According to PBE, KCuF3 in Pm-3m has a density of states within about 0.2 eV of the Fermi level of 0.344 states/eV per atom.

According to BLYP, orthorhombic TiMo₃Ru₄ in Cmmm (on the lattice of TiNb3Ru4) has a density of states within about 0.2 eV of the Fermi level of 0.739 states/eV per atom.

According to PBE, orthorhombic FeCo₇ in Fmmm (-3% biaxial strain in the (010) plane, other dimensions held) has a density of states within about 0.2 eV of the Fermi level of 1.032 states/eV per atom, a spin polarisation near the Fermi level of -68.81 %, a largest spin moment on one atom of 2.562 μB and a mean in-plane stress, positive in tension of -15.99 GPa.

According to PBE, rhombohedral BVSi₂ in R3m (at 4 GPa) has a density of states within about 0.2 eV of the Fermi level of 0.445 states/eV per atom and a mean Fermi velocity of 4.665 10⁵ m/s.

According to r2SCAN+SOC, WCrGe2Si2 in Amm2 (+2% biaxial strain in the (001) plane) (remark: doubtful) has a density of states within about 0.2 eV of the Fermi level of 0.108 states/eV per atom.

At the PBE level, TiTaRu2 in Fm-3m (at 6 GPa) (remark: doubtful) shows a density of states within about 0.2 eV of the Fermi level of 0.829 states/eV per atom.

According to PBE, cubic DyPtBi in F4̄3m (+3.6% biaxial strain in the (001) plane) has a density of states within about 0.2 eV of the Fermi level of 5.310 states/eV per atom, a mean Fermi velocity of 0.285 10⁵ m/s, a spin polarisation near the Fermi level of -96.68 % and a largest spin moment on one atom of 4.776 μB.

At the PBE level, a nanosheet of Ga₂STe₂ shows a density of states within about 0.2 eV of the Fermi level of 0.350 states/eV per atom.

At the r2SCAN level, Pd3Al in Pm-3m shows a density of states within about 0.2 eV of the Fermi level of 0.744 states/eV per atom and a mean Fermi velocity of 3.719 10⁵ m/s.

According to PBE, a nanosheet of NiO (+1.6% uniaxial strain in its plane, at right angles to a shortest lattice vector, other dimensions held) has a density of states within about 0.2 eV of the Fermi level of 0.643 states/eV per atom, a spin polarisation near the Fermi level of -46.44 %, a largest spin moment on one atom of 0.982 μB, an energy relative to the unstrained cell of 3.145 meV/atom and a uniaxial stress, positive in tension of 1.970 N/m.

At the r2SCAN level, LiIrGa2 in Fm-3m shows a density of states within about 0.2 eV of the Fermi level of 0.358 states/eV per atom, a mean Fermi velocity of 8.753 10⁵ m/s, a shear modulus (Hill average) of 43.78 GPa, a Young's modulus (Hill average) of 119.1 GPa, an elastic constant C11 of 160.0 GPa and an elastic constant C12 of 133.4 GPa.

According to PBE, Hf4ZrC5 in R-3m (-2.25% biaxial strain in the (0001) plane) has a density of states within about 0.2 eV of the Fermi level of 0.140 states/eV per atom.

At the PBEsol level, cubic Ge in Ia3̄ (at 4 GPa) shows a density of states within about 0.2 eV of the Fermi level of 0.192 states/eV per atom.

According to LDA, trigonal InGaNSb in P3m1 has a density of states within about 0.2 eV of the Fermi level of 0.217 states/eV per atom.

According to PBE, WSe3 in P4/nmm (remark: doubtful: it relaxed to a cell whose proportions differ from the given one's by over 8%) has a density of states within about 0.2 eV of the Fermi level of 0.298 states/eV per atom, an elastic constant C11 of 66.32 GPa, an elastic constant C12 of 40.61 GPa, an elastic constant C13 of 1.30 GPa, an elastic constant C33 of 3.63 GPa and an elastic constant C44 of -0.78 GPa.

At the rev-vdW-DF2 level, MoSn2Se6 in C2/m shows a density of states within about 0.2 eV of the Fermi level of 0.551 states/eV per atom, a spin polarisation near the Fermi level of 17.75 % and a largest spin moment on one atom of 0.384 μB.

According to LDA, PtNi3Ge2Si2 in Pm (+3% uniaxial strain along [001], other dimensions held) has a density of states within about 0.2 eV of the Fermi level of 0.328 states/eV per atom, an energy relative to the unstrained cell of 8.300 meV/atom and a uniaxial stress, positive in tension of 6.502 GPa.

According to r2SCAN, orthorhombic NiAl₃ in Imm2 (on the lattice of TiAl3) has a density of states within about 0.2 eV of the Fermi level of 0.510 states/eV per atom and a mean Fermi velocity of 6.923 10⁵ m/s.

At the PBEsol level, ZrAs in Fm-3m shows a density of states within about 0.2 eV of the Fermi level of 0.493 states/eV per atom, a mean Fermi velocity of 7.401 10⁵ m/s, a shear modulus (Hill average) of 67.46 GPa, a Young's modulus (Hill average) of 172.5 GPa, an elastic constant C11 of 331.7 GPa and an elastic constant C12 of 28.77 GPa.

At the r2SCAN level, trigonal HfW₂CN₂ in P3m1 (at 12 GPa) shows a density of states within about 0.2 eV of the Fermi level of 0.392 states/eV per atom.

According to PBEsol, cubic WSiO₄ in F4̄3m (at 1.5 GPa) has a density of states within about 0.2 eV of the Fermi level of 0.808 states/eV per atom.

At the rSCAN level, trigonal TaNbC in P3m1 (+4.5% biaxial strain in the (10-10) plane, other dimensions held) (remark: doubtful: the k-mesh, or the interpolation on it, may be too coarse) shows a density of states within about 0.2 eV of the Fermi level of 0.222 states/eV per atom.

At the r2SCAN+rVV10 level, trigonal Hf₂TiSe₄Te₂ in P3m1 shows a density of states within about 0.2 eV of the Fermi level of 0.263 states/eV per atom.

At the PBEsol level, orthorhombic AuTe₂Cl in Cmcm (at 0.5 GPa) (remark: doubtful) shows a density of states within about 0.2 eV of the Fermi level of 0.094 states/eV per atom.